First-principles data

Q: What does PBEsol on HSE06 geometries give for Nb at an interstitial site (Nbᵢ) in Si (charge +2, spin 3/2, about Td symmetry, nucleus: Si with 4 Si at 2.36 Å, 9.73 Å from the atom with the most spin, mean of 12 alike) (remark: sensitive to the k-mesh; the isotropic part lacks core polarization)?
A: The ²⁹Si a_iso is -1.03 MHz and the A_dip(²⁹Si) (A∥ = A_iso + 2A_dip) is -0.20 MHz.